First-principles data

| Formula | Symmetry | Method | Density [g/cm³] | Mean distance to the nearest neighbour [Å] | Lattice constant a [Å] | Lattice constant c [Å] | Mean distance from the Au site to its 3 nearest neighbours [Å] |
|---|---|---|---|---|---|---|---|
| AlAuLa | P-6m2, no. 187 | r²SCAN | 8.256 | 2.883 | 4.617 | 3.954 | 2.666 |